DFT results

We ran DFT-r2SCAN on Ag₂Zn₉Ga in #123 (remark: elastically unstable) and found that its elastic stiffness constant C11 is 120 GPa, its elastic stiffness constant C12 is 82.7 GPa, its elastic stiffness constant C13 is 68.6 GPa, its elastic stiffness constant C33 is 131 GPa, its elastic stiffness constant C44 is -32.8 GPa and its elastic stiffness constant C66 is -0.1 GPa. When La₂Pd₃SnGe₄ in #115 is calculated with DFT-r2SCAN, the minimum Pd–Ge interatomic distance is 2.45 Å, the minimum Sn–Ge interatomic distance is 2.73 Å and the minimum La–Ge interatomic distance is 3.32 Å. When CeSI in #61 is calculated with r2SCAN+rVV10, the m_h* along c is 32 m_e and the hole effective mass along the a axis is 39 m_e. When HfPdPtCu in #119 is calculated with DFT-r2SCAN, the CIELAB lightness is 76, the CIELAB red-green coordinate a* is 2, the b* is -3 and the chroma in the CIE L*a*b* colour space is 4.